Computed values

At the r2SCAN level, gallium-site indium in BaGaAl intermetallic [P4/nmm] (on 1 of 8 sublattice sites) (remark: doubtful: the k-mesh, or the interpolation on it, may be too coarse) shows a cell parameter a of 4.518 Å and a length of lattice vector c of 8.351 Å.
According to PBEsol, the (110) surface plane of Sc5Ir4Ga intermetallic [P4/mmm] (9.1 Å thick film) has a calculated bandgap of 0.00 eV.
According to LDA, ScHf2NiCu2Al3 [Amm2] has a D(E) averaged from about 0.4 eV below to about 0.4 eV above EF of 0.626 states/eV per atom.
At the r²SCAN+SOC level, the (110) surface of B2 VRu [Pm-3m] (10.5 Å film) shows a D(E) averaged from about 0.2 eV below to about 0.2 eV above EF of 1.124 states/eV per atom.
At the PBEsol level, the (110) surface plane of hafnium tantalum silicide (HfTa3Si2) [Fmm2] (4.4 Å thick film) shows a WF of 4.05 eV.
At the HSE06 level, the (100) surface plane of strontium nickel phosphide (SrNi2P2) [I4/mmm] (7.8 Å thick film) shows a WF of 3.51 eV.
According to PBEsol, the (100) surface plane of RhCo8 intermetallic [I4/mmm] (3.7 Å thick film) has a WF of 4.46 eV.
According to HSE06, a neutral tellurium-site vacancy (site 1 of 6) in beryllium mercury zinc telluride (Be2HgZn3Te6) [Cm] (36-atom supercell, referenced to the pure elements) (remark: doubtful: it includes the strain energy of another functional's geometry) has a defect formation enthalpy ΔHf of 3.41 eV.
At the PBEsol level, silver copper tin selenide (Ag2CuSnSe4) [I-4] (remark: without LO-TO splitting) shows a maximum zone-center phonon frequency (no LO-TO splitting) of 217 1/cm.
According to MACE-MPA-0 (machine-learned potential), the (110) Sc4Te4Se surface [C2/m] (7.5 Å thick film) has a surface energy of 0.80 J/m2.
At the r2SCAN level, the (010) orthorhombic InAgSe2 surface (12.8 Å thick film) shows a valence band maximum below the vacuum level of 5.76 eV.
According to HLE17, the (100) Ag3PSe4 surface [Pmn2_1] (11.8 Å thick film) has an EA of 5.24 eV.
According to PBEsol, a (001) surface slab of CrIr2 intermetallic (approximately 8 Å in thickness, {0001}-oriented in the parent hexagonal frame, cobalt in place of the outermost iridium) (remark: doubtful) has a mean distance to the closest neighbouring atom of 2.467 Å, a separation of the outermost nuclei along the surface normal of 6.138 Å and a first-neighbor distance from a substitutional site to the film's host atoms of 2.425 Å.
According to HSE06, Al4GaInSb4As2 [Cm] has a ΔHf of -0.33 eV/atom.
At the r²SCAN+SOC level, the (11-20) surface plane of Ru2PtAg intermetallic [R3m] (5.4 Å thick film) shows a D(E) averaged from about 0.2 eV below to about 0.2 eV above EF of 1.102 states/eV per atom.
At the v2-sregTM level, the (010) surface plane of cobalt nickel arsenide (CoNiAs) [Pnma] (7.0 Å thick film) shows a WF of 4.68 eV.